Simulation summary

5-layer stack of WS2 in AbA BcB CbC AcA CaC stacking, site order: bottom to top, uppercase = anion by optB86b-vdW (remark: not checked against measurements) => fixed lattice constant (a = a_monolayer) 3.168 Å, layer-layer binding energy per vdW interface 25.26 meV/Å², electrostatic potential difference (vacuum above minus vacuum below) 0.1 mV, vertical 2D polarization (up is positive) 0.001 pC/m
5-layer stack of MoS2 in AbA BcB CbC AcA CaC stacking, site order: bottom to top, uppercase = anion by optB86b-vdW (remark: not checked against measurements) => fixed lattice constant (a = a_monolayer) 3.161 Å, layer-layer binding energy per vdW interface 25.29 meV/Å², electrostatic potential difference (vacuum above minus vacuum below) -0.1 mV, vertical 2D polarization (up is positive) -0.001 pC/m